At the RPBE on r2SCAN geometries level, Li substituting for W in amorphous W39Si23N38 (mean over sites) (remark: not checked against measurements; a learned potential made the glass; some hops differ from the host atom's; sites were chosen for an easy hop of the host's atom) shows an impurity–vacancy binding energy with a neighboring V_W (positive values mean attraction) of -0.02 eV and a vacancy-mechanism activation energy referenced to W self-diffusion, ΔE_m − E_b with E_b positive for attraction of -1.20 eV.
According to PBEsol on r2SCAN geometries, Be on W's site in amorphous WN (mean over sites) (remark: not checked against measurements; a learned potential made the glass; some hops differ from the host atom's; only 1 site gave a value; sites were chosen for an easy hop of the host's atom) has an impurity–vacancy binding energy with a neighboring V_W (positive values mean attraction) of 1.09 eV.